Simulation summary

When ordered In0.5Ga0.5As (P3m1, no. 156) (+1.5% biaxial strain in the (11-20) plane, other dimensions held) is calculated with r²SCAN, the E_strain is 4.890 meV/atom and the mean biaxial stress (tension positive) is 2.080 GPa. We ran r²SCAN on Ge5 Si1 (I-4m2, no. 119) (at 4.5 GPa) and found that its lowest q = 0 optical phonon frequency ν_opt (minus sign if imaginary) is 76.00 cm^-1. When C1 N4 Ti3 V2 (R-3m, no. 166) (+2.4% uniaxial strain along [11-20]) is calculated with LDA, the D(E) averaged from about 0.2 eV below to about 0.2 eV above EF is 0.501 states/eV per atom, the E_strain is 7.491 meV/atom and the σ_uniaxial (tensile > 0) is 11.48 GPa. When a sheet of Co1 P1 S3 is calculated with HSEsol, the workfunction is 4.65 eV. When ordered In0.5Ga0.5S (P-6m2, no. 187) is calculated with GW (G0W0 from PBE), the calculated min. direct gap is 1.828 eV. We ran PBE on Cu1 Ta1 (P-6m2, no. 187) and found that its D(E) averaged from about 0.2 eV below to about 0.2 eV above EF is 0.601 states/eV per atom and its mean carrier speed at the Fermi energy is 4.910 10⁵ m/s. We ran PBEsol on ordered Ga0.75In0.125Al0.125N (P-42m, no. 111) (+0.5% biaxial strain in the (001) plane) and found that its lattice parameter along the a axis is 4.567 Å, its c lattice constant is 9.020 Å, its ρ is 5.933 g/cm^3, its average nearest-neighbor distance is 1.947 Å, its distance from nitrogen to the closest atom in its first coordination shell is 1.898 Å and its largest N–ligand distance in the first coordination shell is 2.119 Å. We ran PBEsol on OsTcO6 (P4/mmm) (+1.5% uniaxial strain along [001], other dimensions held) and found that its average nearest-neighbor distance is 1.871 Å, its distance from technetium to the closest atom in its first coordination shell is 1.867 Å and its largest Tc–ligand distance in the first coordination shell is 1.891 Å. We ran PBEsol on Cs2 Se3 Si1 (C2/m, no. 12) and found that its lattice parameter along the a axis is 14.12 Å, its lattice constant b is 7.310 Å, its c lattice constant is 10.25 Å, its ρ is 4.064 g/cm^3, its average nearest-neighbor distance is 2.691 Å and its β (conventional cell) is 124.9 deg. When Al2 In1 N6 Sc3 (P-1, no. 2) (P-1 order with 43% unlike pairs) is calculated with WC (remark: doubtful: it includes the strain energy of another functional's geometry), the E − E(Cm ordering) is -1.625 meV/atom. We ran HSE06 on O4 Ti1 V1 (I-4m2, no. 119) (+3.6% biaxial strain in the (001) plane) and found that its highest spin moment of any atom is 0.801 μ_B. When Hf1 Nb5 (P2/m, no. 10) is calculated with PET-OMat-S (machine-learned potential), the shear modulus (VRH average) is 19.95 GPa and the Young's modulus (Voigt–Reuss–Hill average) is 57.29 GPa. We ran PBE+U on Li2MnPtO4 (P2/c) and found that its total magnetic moment per atom is 0.00 μB/atom. When Mg1 O6 Sn5 (P4mm, no. 99) is calculated with PBE+D3(BJ), the calculated band gap is 0.47 eV. In the lab, ZnS (cubic (-43m), F-43m) at ambient pressure shows a static permittivity of 8.37. We ran PBE on zinc-blende ZnS (F-43m) (at 6 GPa) and found that its static k value is 8.5. We ran PBE+D3(BJ) on Pt1 Sn3 Te8 (C2/m, no. 12) and found that its atomic volume is 28.5 Å^3/atom. When SnO2 (C2/c) is calculated with PBEsol (remark: doubtful), the harmonic average of the effective mass of holes over crystal directions is 1.486 m₀. We ran PET-MAD-S 1.6 (machine-learned potential) on Cl1 N2 P1 Ta2 (Pc, no. 7) (-2% biaxial strain in the (010) plane) and found that its E_strain is 10.67 meV/atom and its mean biaxial stress (tension positive) is -6.235 GPa. We ran MEAM (force field) on MnFe2Co8Ni (Cmm2) (-2.4% biaxial strain in the (001) plane) and found that its atomic volume is 11.0 Å^3/atom. We ran PET-OMat-S (machine-learned potential) on Ti2TaVSi4 (Pmmm) (+1.2% uniaxial strain along [100]) and found that its E_strain is 0.916 meV/atom and its σ_uniaxial (tensile > 0) is 1.678 GPa. We ran GFN1-xTB (tight binding) on Nb1 S3 Se1 W1 (P3m1, no. 156) (+1% uniaxial strain along [11-20]) and found that its calculated band gap is 0.00 eV. We ran PBE on Ti2TaMoSi4 (Pmm2) and found that its largest Ta–ligand distance in the first coordination shell is 3.029 Å. When NiCuIn (P3m1) (at 5 GPa) is calculated with RPBE, the D(E) averaged from about 0.4 eV below to about 0.4 eV above EF is 0.486 states/eV per atom. When ordered InTe0.5Se0.25S0.25 (P3m1, no. 156) (-4.5% biaxial strain in the (0001) plane) is calculated with PBE0, the calculated min. direct gap is 1.578 eV.